Compound & Symmetry & Functional & Elastic Debye temperature [K] \\
\hline
Ti3Mo2Pt & Cmmm & PBEsol & 361.5 \\